DFT results

monoclinic hafnia (space group P21/c, monoclinic), Ta–H defect pair (Ta_{Hf}–H_{i}), charge -1, spin 1/2, about C1 symmetry, nucleus: O with 2 Hf at 2.02 to 2.12 Å and 1 Ta at 2.07 Å, 2.07 Å from the atom with the most spin by HSE06 => isotropic part of the ¹⁷O hyperfine tensor 5.11 MHz, axial component of the ¹⁷O hyperfine tensor, (A∥ − A_iso)/2 -3.31 MHz, ¹⁷O nuclear quadrupole coupling e²Qq/h -1.34 MHz, electric field gradient asymmetry parameter 0.71, integrated spin magnetization in the atom's Voronoi volume 0.041 electrons, PAW-sphere s spin population of the atom -0.001 electrons